| Crystal | Symmetry | System | Method | Maximum local spin moment [μB] |
|---|---|---|---|---|
| Sr2HgCrS4 | P4/mmm | +3% shear strain between [001] and [100] | PBE | 3.663 |